r²SCAN gives a Si-centred dangling bond with mixed Si₂Ge back-bonding near SiO2 on Si-strained Si0.5Ge0.5(001) (0.8 Å into the Si0.5Ge0.5 from interface 2, total charge +1, reaction: Si-H + H in a bond of the channel → bare Si + H2) (remark: one path at one site in one model; the reactants have a lower arrangement; the same calculation in HSE06 missed its lab check) an Ea,fwd of 0.80 eV and an EFS − EIS of 0.38 eV.
r2SCAN on HSE06 geometries gives the gallium-scandium pair (Ga_Zr–Sc_Zr) in monoclinic ZrO2 [P21/c, monoclinic] (charge -1, spin 1/2, about C1 symmetry, nucleus: O with 1 Ga at 2.11 Å, 1 Zr at 2.28 Å and 1 Sc at 2.29 Å, with the most spin) (remark: this charge is never the stable one; in a test radical the isotropic part was over 25% off the all-electron value) a Fermi contact hyperfine coupling a_iso of ¹⁷O of -97.7 MHz and an anisotropic ¹⁷O hyperfine coupling constant b (A∥ = a + 2b) of -123 MHz.
r²SCAN gives an O atom (bonded to 2 In and 2 Zn; 3.36 Å from the defect) at an O vacancy (charge 0; the missing O was bonded to 3 In and 1 Zn; nearest metals Zn at 1.7 Å, In at 2.0 Å, In at 2.2 Å, In at 2.8 Å and Zn at 3.0 Å) in amorphous multicomponent oxide with In, Ga and Zn cations in a mole ratio of 5:1:3 (remark: such values missed their lab check; a learned potential made the glass; it may ionize in a larger cell; the sign means little, as η is near 1) a nuclear quadrupole coupling constant C_Q of ¹⁷O of 1.93 MHz and a quadrupolar asymmetry of 0.95.
LC-ωPBE-D3(BJ)/SMD//B3LYP-D4 gives aqueous H2O2 oxidation of Si–H in SiF3-H with F⁻ present (nonconcerted oxidation, 3 additional explicit H₂O, 1 M preformed etchant complex) (remark: this method missed its lab check; no saddle was found, so a constrained structure stands in for it) a G(TS1) − G(separated reactants) for Si–O formation at 25 °C of 23.8 kJ/mol.